Task: estimate the PET-OMat-S (machine-learned potential) result for a Mo_{Ta} center in TaNb2Al (#123) (substitution level 1/8).
Answer: substitution energy E_sub 0.01 eV

Q: What does PET-OMAD-S (machine-learned potential) give for a Ca_{Sr} center (14-fold site) in Sr3Pd (#63) (substitution level 1/18)?
A: The substitution energy E_sub is -0.03 eV.

Q: What does HSE give for a Na_{W} center in tetragonal barium tungsten oxide (substitution level 1/8) (remark: doubtful: it includes the strain energy of another functional's geometry)?
A: The substitution energy E_sub is 14.23 eV.

Q: What does r²SCAN give for Sb substituting for P in LiBaPO4 (Cc) (1 in 6) (remark: doubtful: it includes the strain energy of another functional's geometry)?
A: The substitution energy E_sub is 6.08 eV.

Task: estimate the GGA-PBEsol result for a W_{Zr} center in ZrNi2Al5 (#139) (substitution level 1/5).
Answer: substitution energy E_sub 2.13 eV

Task: estimate the GGA-PBEsol result for Pt substituting for Zn (site 2 of 2) in ZnAs2 (P21/c) (1 in 8).
Answer: substitution energy E_sub 0.57 eV

Q: What does PET-OMat-S (machine-learned potential) give for a Ni_{Fe} center in iron monoboride (FeB) (#63) (substitution level 1/12)?
A: The substitution energy E_sub is 0.39 eV.

Task: estimate the MACE-MPA-0 (machine-learned potential) result for a S_{C} center in titanium aluminium carbide 312 MAX phase (substitution level 1/16).
Answer: substitution energy E_sub 0.48 eV

Task: estimate the r²SCAN result for a W_{Nb} center in niobium diboride (NbB2) (#164) (substitution level 1/18).
Answer: substitution energy E_sub 2.07 eV

Q: What does HSE give for Se substituting for S (site 3 of 4) in Ca2GeS4 (P21) (1 in 16)?
A: The substitution energy E_sub is 0.24 eV.

Task: estimate the GGA-PBEsol result for Te substituting for Zr in BaZrO3 (I4/mcm) (1 in 8).
Answer: substitution energy E_sub 7.97 eV

Q: What does GGA-PBEsol give for a B_{Si} center (site 1 of 4) in WMoSi4C6 (#156) (substitution level 1/16)?
A: The substitution energy E_sub is 1.59 eV.

Task: estimate the SG4 result for a Ga_{Al} center in Sc4InAlN6 (#10) (substitution level 1/4) (remark: doubtful: it includes the strain energy of another functional's geometry).
Answer: substitution energy E_sub 1.92 eV

Q: What does GGA-PBEsol give for Cd substituting for Ag (next to 6 Ag and 6 Pd) in Pd4Ag5 (I4/mmm) (1 in 15) (remark: doubtful)?
A: The substitution energy E_sub is -0.81 eV.

Task: estimate the MACE-MPA-0 (machine-learned potential) result for a Zn_{Pt} center in L10 NiPt (#123) (substitution level 1/16).
Answer: substitution energy E_sub -0.58 eV

Task: estimate the r²SCAN result for a Ni_{Si} center in Heusler Co2FeSi (substitution level 1/8).
Answer: substitution energy E_sub 1.52 eV

Q: What does BLYP give for a Re_{Si} center in cubic monocalcium silicate perovskite (#221) (substitution level 1/8)?
A: The substitution energy E_sub is 4.73 eV.

Q: What does r²SCAN give for a Ga_{Sn} center in Rh3BSn (#140) (substitution level 1/6)?
A: The substitution energy E_sub is -0.07 eV.

Task: estimate the rVV10 result for Cr substituting for Cu in CuAuF5 (C2/c) (1 in 4).
Answer: substitution energy E_sub -3.87 eV

Task: estimate the PET-MAD-S 1.6 (machine-learned potential) result for a Sb_{Pb} center (next to 3 Se and 3 Te) in Pb4SSe2Te (#160) (substitution level 1/16).
Answer: substitution energy E_sub 1.45 eV

Task: estimate the HSE result for a Sn_{Al} center (site 1 of 3) in GaAl5As4Sb2 (#3) (substitution level 1/10).
Answer: substitution energy E_sub 1.71 eV

Q: What does PET-MAD-S 1.6 (machine-learned potential) give for a Sr_{Nb} center in Cr3Si-type Nb3Pt (substitution level 1/24)?
A: The substitution energy E_sub is 2.90 eV.

Q: What does PET-OMAD-S (machine-learned potential) give for a Br_{S} center (next to 1 Ag, 2 In and 1 Sn) in AgIn3Sn2S8 (#160) (substitution level 1/16)?
A: The substitution energy E_sub is -0.46 eV.

Task: estimate the HSE result for a C_{N} center (3-fold site) in trizirconium tetranitride (Zr3N4) (#166) (substitution level 1/28).
Answer: substitution energy E_sub 3.46 eV

Q: What does GGA-PBEsol give for a Pt_{Pd} center (4-fold site) in BaPd2P2 (#67) (substitution level 1/12)?
A: The substitution energy E_sub is 0.02 eV.

Q: What does PET-OMat-S (machine-learned potential) give for Y substituting for Sr in SrIrZn2 (R3m) (1 in 8)?
A: The substitution energy E_sub is -0.39 eV.

Task: estimate the PET-OMAD-S (machine-learned potential) result for a Hf_{Nb} center in niobium(II) sulfide (NbS) (#156) (substitution level 1/18).
Answer: substitution energy E_sub -0.97 eV

Task: estimate the HSE result for an Al_{Ge} center in A15 Cr3Ge (substitution level 1/8).
Answer: substitution energy E_sub 0.20 eV

Task: estimate the PET-OMat-S (machine-learned potential) result for a Hg_{Zn} center in Cd3ZnO4 (#31) (substitution level 1/4).
Answer: substitution energy E_sub 2.60 eV

Task: estimate the PET-OMAD-S (machine-learned potential) result for a Sn_{Si} center in BaAu2SiSe4 (#23) (substitution level 1/4).
Answer: substitution energy E_sub 0.39 eV

Task: estimate the HSE result for a Ca_{Mg} center in MgYSn2 (#123) (substitution level 1/8).
Answer: substitution energy E_sub -0.30 eV

Task: estimate the r2SCAN+SOC result for a Mg_{Ga} center (next to 4 As) in GaAlAsSb (#160) (substitution level 1/8).
Answer: substitution energy E_sub -0.23 eV